First-principles data

formula & symmetry & functional & result \\
\hline
Cd2SnTe3 & R3m & r2SCAN & modulus of rigidity (G) 14 GPa; elastic modulus 37 GPa \\
aluminum antimonate (AlSbO$_{4}$) & P-42$_{1}$m & HSE06 & computed energy band gap 1.68 eV \\